optB88-vdW//rev-vdW-DF2 run on the reaction Cu(CH3C(CH2)CH3)* → Cu* + CH3C(CH2)CH3* on Al/Cu-terminated θ-CuAl2(101) (remark: the same calculation in rev-vdW-DF2 missed its lab check) finished: activation barrier from the adsorbed reactant = 0.54 eV
PBE0-D3(BJ) on r2SCAN+rVV10 geometries run on non-crystalline Hf₂Si₂O₅N₂, one He atom, at one cell's bottleneck, in a ring of 3 Hf, 2 Si, 2 N and 3 O atoms, centred 1.93 Å from the nearest atom of the undisturbed glass, closest contact He to O 2.08 Å (remark: not checked against measurements; a learned potential made the glass) finished: barrier to permeation (highest point of the easiest path through the glass, relative to the free gas) = 0.81 eV, barrier to diffusion (highest point of the easiest path through the glass, relative to the lowest site) = 0.83 eV
PBEsol ΔSCF on HSE06 geometries run on amorphous Al₂O₃ on an amorphous In₃GaZn₂O₈ substrate, Al atom (bonded to 5 O at 1.74 to 2.06 Å; 3.5 Å from the defect's centre; 2.1 Å into the amorphous Al2O3 from the interface) at an O vacancy with added S (charge +4; 1.3 Å into the amorphous In3GaZn2O8 from the interface) in a stack (remark: atoms' shifts narrowly missed their lab check; one small model of the interface; includes a wider rearrangement of the stack; atoms move off their sites; the passivant doesn't stay bonded at the defect; the frozen core made Al's shifts 12% off in test molecules) finished: core-level Al 2p binding-energy shift (relative to the mean line inside the amorphous Al2O3 without the defect) = 1.57 eV, initial-state part of the Al 2p shift (relative to the mean line inside the amorphous Al2O3 without the defect) = 1.58 eV, final-state (screening) part of the Al 2p shift (relative to the mean line inside the amorphous Al2O3 without the defect) = -0.01 eV
PBEsol on HSE06 geometries run on o-HfO₂ (Pca2₁, no. 29), N–N complex (N_O–N_O), charge +3, spin 1/2, on the O site with 3 Hf at a mean 2.10 Å and the O site with 4 Hf at a mean 2.18 Å, about C1 symmetry (remark: the electron may be partly the host's own) finished: net spin on all the Hf atoms = 0.12 electrons, net spin on all the N atoms = 0.71 electrons, net spin on all the O atoms = 0.16 electrons
HSE06-D3(BJ)//r2SCAN+rVV10 run on clean (110) face of SnO₂ in the tetragonal rutile structure, etch step *SnBr + HBr(g) → *SnBr-Br + H (on 1 O) (HBr splitting its H-Br bond; once the site has reacted with 1 HBr), 1.29 nm² cell (remark: not checked against measurements; sensitive to the slab's thickness) finished: adsorption energy before reaction (negative if bound) = -0.45 eV
r2SCAN ΔSCF on r2SCAN+rVV10 geometries run on bare Pt(111) slab, F atom (in F5Mo; bonded to Mo; one of 5 alike) of the adsorbed product of the step MoF6 → MoF5* + F*, coverage 0.94 per nm² (remark: its lab check passed, but had no case like this; the program warned about the relaxation's electronic state; the product may have lower forms; a charge-transfer final state, so the main line may lie higher) finished: core-level F 1s binding energy (from the Fermi level, calibrated to one measured line) = 683.20 eV
r2SCAN with semicore states run on a-GaZnO (Ga:Zn = 1:2), O atom (bonded to 1 Ga and 3 Zn at 1.90 to 2.30 Å) (the higher in coupling of 2 such), defect-free, quenched sample 5 (remark: such values missed their lab check; a learned potential made the glass) finished: quadrupole coupling C_Q of ¹⁷O = 4.87 MHz
RPBE run on single adatom of Mo on Co(0001) with one quarter of its top-layer sites taken by Bi (remark: not checked against measurements; the adatom is metastable, as it's lower once it enters or rearranges the surface; a lower route may have been missed; the added element's arrangement is assumed) finished: barrier for exchange with a surface atom = 0.615 eV
RPBE//rev-vdW-DF2 run on dissociation of adsorbed CH₃N into CH₃* and N* on Al-terminated Ni₂Al₃(10-11) (remark: not checked against measurements) finished: reaction energy (each species adsorbed separately) = -1.16 eV
r2SCAN+rVV10 run on rock salt GaN with Sr on 4.17% of the cation sites and Sn on 4.17% of the cation sites, stress-free, one quasi-random Ga44Sr2Sn2N48 cell finished: effective coordination number of N = 5.6, mean bond length of N = 2.117 Å
binary-encounter-Bethe (BEB) theory on G0W0 levels//ωB97X-D3(BJ) run on gaseous WO(OMe), name: methoxooxotungsten (remark: not checked against measurements) finished: electron-impact ionization rate coefficient (Maxwellian electrons, kT = 2 eV) = 4.9e-16 m³/s, electron-impact ionization rate coefficient (Maxwellian electrons, kT = 3 eV) = 3.3e-15 m³/s, electron-impact ionization rate coefficient (Maxwellian electrons, kT = 5 eV) = 1.9e-14 m³/s, electron-impact ionization rate coefficient (Maxwellian electrons, kT = 10 eV) = 8.8e-14 m³/s
RPBE//rev-vdW-DF2 run on surface reaction RuCl₄* → RuCl₃* + Cl* on aluminum-terminated RuAl(100) precovered with 6.5 CH₃/nm², 1.07 nm² cell (remark: the layer rearranges into a higher form than its reference, and a lower one may exist) finished: activation barrier from the adsorbed reactant = 0.21 eV, energy of the transition state relative to the gas-phase reactant = 0.28 eV, energy of the transition state less that on the clean surface, both relative to the gas = 5.30 eV
r2SCAN ΔSCF on r2SCAN+rVV10 geometries run on bare CoSi2(111), ending in a Si-Co-Si trilayer, C atom (bonded to H and 2 C; one of 4 alike) of intact adsorbed benzotriazole, coverage 0.91 per nm² (remark: its lab check passed, but had no case like this) finished: core-level C 1s binding energy (from the Fermi level, calibrated to one measured line) = 284.61 eV
r2SCAN on r2SCAN+rVV10 geometries run on hydroxylated β-Ga2O3(010), with 5.8 terminal OH and 5.8 bridging OH per nm², adsorbed product of the step O-H* + O-GaMe2* → (O)2GaMe* + CH4 (earlier: GaMe3 binds at O-H and loses Me as CH4), coverage 0.73 per nm² (remark: the product may have lower forms) finished: shift of the vacuum level by the adsorbate (relative to the adsorbate-free surface) = 0.19 eV
HSE run on As vacancy near the interface of Al₂O₃ on As-terminated GaAs(001), 3.6 Å into the GaAs from interface 1, the upper As-terminated (001) face of GaAs against Al2O3, at a site bonded to 4 Ga (remark: one site in one model; a metastable level; this method missed its lab check) finished: transition level above valence band of GaAs (+3/+2) = 0.23 eV, transition level below conduction band of GaAs (+3/+2) = 1.02 eV, transition level above valence band of amorphous Al2O3 (+3/+2) = 4.19 eV, transition level below conduction band of amorphous Al2O3 (+3/+2) = 1.24 eV
r²SCAN run on amorphous In-Ga-Zn oxide (In:Ga:Zn = 1:4:1), Zn atom (bonded to 5 O; 3.92 Å from the defect) at an O vacancy holding two H (charge 0; as two H on metals; the missing O was bonded to 3 Ga and 1 Zn; nearest metals Ga at 1.7 Å, Ga at 2.0 Å, Ga at 2.4 Å, Zn at 2.7 Å and Ga at 3.5 Å) (remark: not checked against measurements; a learned potential made the glass; with the core hole its sign may differ) finished: initial-state Zn 1s binding-energy shift (relative to its element's mean in the defect-free film) = -0.34 eV, initial-state Zn 1s binding-energy shift (relative to the same atom without the defect) = 0.07 eV